Cs3Au2Br (space group P4/mmm, No. 123), (101) face, thickness t = 8.0 Å; r2SCAN+D3(BJ); E_vac − E_VBM: 3.23 eV
Nb3TeCl7 (space group P-3m1, No. 164), atomically thin sheet, 2-layer; r2SCAN+rVV10; E_vac − E_VBM: 5.39 eV
MgZn2O3 (space group P-3m1, No. 164), (11-20) face, thickness t = 9.0 Å; PBEsol; E_vac − E_VBM: 4.96 eV
stannite-type CuZn2InS4, (100) face, thickness t = 13.6 Å; PBEsol; E_vac − E_VBM: 5.11 eV